- bare InP(110), C atom (bonded to 3 H and C; one of 2 alike) of intact adsorbed acetylacetone (enol), coverage 0.68 per nm²: r2SCAN ΔSCF on r2SCAN+rVV10 geometries (remark: its lab check passed, but had no case like this) core-level C 1s binding energy (from the vacuum level of the adsorbate-free surface, calibrated to one measured line) 290.45 eV
- fcc Cu(111) with 7.9 O atoms per nm², deposited at random and annealed, mean of 2 samples, 89 Å² surface cell: DFT-r2SCAN mean Cu-O bond length between added atoms and the substrate 1.92 Å